Compound, Symmetry, System, Method, Remark, Result, experiment
AuKTe, "P63/mmc, hexagonal", -, optB86b-vdW, -, density ρ 6.55 g/cm³; ΔE vs. competing phases -57 meV/atom; electronic DOS g(EF) 0.03 per eV per atom, -
Nb6NiS8, "P-3, trigonal", -, r²SCAN+rVV10, -, bulk modulus K 101 GPa, -
NbZr2MgO3N3, "R3, rhombohedral", -, HSE06, -, calculated bandgap 3.69 eV, -
Mo4AlN5, "R-3m, rhombohedral", -, r²SCAN, -, heat of formation -0.66 eV atom⁻¹, -
MnYLaBaO6, "P21, monoclinic", -, r²SCAN+U, -, total magnetic moment per atom 0.00 μ_B/atom, -
CoSb2S2O4F12, "P-1, triclinic", -, r²SCAN+U+rVV10, the magnetic order is undecided, μ0M 0.11 T; energetic preference for ferromagnetism over the lowest-lying alternative ordering 0.0 meV per magnetic atom, -
TiRu2, Cm, -, r²SCAN, -, calculated bandgap 0.00 eV, -
Fe4N (tetrairon nitride), "P63/mmc, hexagonal", -, r²SCAN, -, total magnetic moment per atom 2.25 μ_B/atom, Fe4N (Pm-3m): saturation moment per atom 1.78 μB
SnPbCaGeTe4, "Pmmm, orthorhombic", -, r²SCAN+rVV10, -, total magnetic moment per atom 0.00 μ_B/atom, -
SnGaTi, "P4/nmm, tetragonal", -, r²SCAN, the magnetic order is undecided, largest atom-resolved magnetic moment 0.27 Bohr magnetons; μ0M 0.07 T; magnitude of the spin polarisation P at the Fermi energy 29 %; energetic preference for ferromagnetism over the lowest-lying alternative ordering 4 meV per magnetic atom, -
CrMnF7, "C2, monoclinic", -, r²SCAN+U+rVV10, -, heat of formation -2.68 eV atom⁻¹, -
Al2KSbO6, "Cmcm, orthorhombic", -, r²SCAN, -, density ρ 3.60 g/cm³; ΔE vs. competing phases 55 meV/atom; cohesive energy of the solid 5.25 eV atom⁻¹, -
V3LiO4, "I4132, cubic", -, r²SCAN, -, cell volume per atom 9.2 Å³ per atom, -
InCu2LaO5, "P1, triclinic", -, r²SCAN, -, heat of formation -1.85 eV atom⁻¹, -
V3LaO6, "P21/c, monoclinic", -, r²SCAN+U, -, heat of formation -2.86 eV atom⁻¹, -
Sc2CBr2, "P-3m1, trigonal", -, r²SCAN, -, cell volume per atom 20.7 Å³ per atom, -
Os2Re6Zr3Pa, "P3m1, trigonal", -, r²SCAN, -, heat of formation -0.36 eV atom⁻¹, -
Be2As2O7, "P-1, triclinic", temperature: 300, "self-consistent phonons (a learned potential corrected by r²SCAN, on DFT's structure as the potential relaxed it when warm)", -, "static frequency of the softest supercell mode at 300 K from SCPH with an r2SCAN-corrected MLIP 124 cm⁻¹; static-limit frequency of the lowest-lying mode that doubles the unit cell, from SCPH at 300 K with a machine-learned potential corrected to the r2SCAN level 135 cm⁻¹; static-limit frequency of the softest q = 0 optical phonon at 300 K from SCPH with a machine-learned force field corrected to r²SCAN 202 cm⁻¹; SCPH static frequency of the lowest Γ-point optical mode (if polar) at 300 K with an r2SCAN-corrected MLIP 202 cm⁻¹; lattice anharmonicity σ for thermal plus zero-point displacements at 300 K by SCPH with an r2SCAN-corrected machine-learning force field 0.20; SCPH atomic volume at 300 K using an r2SCAN-corrected potential 8.81 Å³ per atom", -
SrSiO3, Pm-3m, -, r²SCAN, -, total magnetic moment per atom 0.00 μ_B/atom, -
MnMgB4, "P6/mmm, hexagonal", -, r²SCAN, -, cell volume per atom 8.8 Å³ per atom, -
Au2PtO5, "P21/m, monoclinic", -, r²SCAN, -, density ρ 9.67 g/cm³; ΔE vs. competing phases 53 meV/atom; cohesive energy of the solid 3.61 eV atom⁻¹; electronic DOS g(EF) 0.33 per eV per atom, -
Mo2HfO6, "P21/c, monoclinic", -, r²SCAN, -, cell volume per atom 11.4 Å³ per atom, -
GaMn2Ge, "P4/mmm, tetragonal", -, r²SCAN, -, total magnetic moment per atom 0.00 μ_B/atom, -
Ti3AlO6, "P21/c, monoclinic", -, r²SCAN, -, bulk modulus K 234 GPa, -